Computed values

compound	symmetry	system	method	distance between the Al-N neighbours that the load stretches most (at 0% tensile strain) [Å]	distance between the Al-N neighbours that the load stretches most (at 1% tensile strain) [Å]	distance between the Al-N neighbours that the load stretches most (at 2.5% tensile strain) [Å]	distance between the Al-N neighbours that the load stretches most (at 5% tensile strain) [Å]	distance between the Al-N neighbours that the load stretches most (at 7.5% tensile strain) [Å]	distance between the Al-N neighbours that the load stretches most (at 10% tensile strain) [Å]
cubic AlN (aluminium nitride)	F$\bar{4}$3m, cubic	[110] tensile deformation with full transverse and shear relaxation	r²SCAN	1.891	1.897	1.906	1.922	1.938	1.954